{"compound": "EuPt2Si2", "space_group": "I4/mmm, #139", "method": "DFT-r2SCAN", "(ρλ)_max (worst transport axis) [×10⁻¹⁶ Ω m²]": 24.0}